Calculations on a surface Zn atom (bonded to 4 O; 1.3 Å below the adsorbate-free surface's top heavy atom; one of 4 alike) beside intact adsorbed C2H4 on hydroxylated wurtzite ZnO(0001), with 5.6 bridging OH per nm² (coverage 0.92 per nm²) with PBEsol ΔSCF on r2SCAN+rVV10 geometries (remark: the slab has an unscreened polarization field; the slab's own field lowers the top's lines by roughly 0.2 eV against the substrate's; a bond of the surface opens) yield a core-level Zn 2p3/2 binding-energy shift (relative to the substrate's own line) of 0.38 eV.
With PBEsol ΔSCF on r2SCAN+rVV10 geometries, we obtain for a Zn atom (bonded to 2 C, and to Hf of the surface) of intact adsorbed ZnEt2 on amorphous HfO2 surface at a coverage of 6.7 F atoms per nm² (adsorbed at an areal density of 0.84/nm²) (remark: not checked against measurements; one small patch, and a learned potential made the glass; the surface is metastable, as it has a lower form; a bond of the surface opens) a core-level Zn 2p3/2 binding-energy shift (relative to Zn bonded to 2 C in gaseous ZnEt2) of -0.80 eV.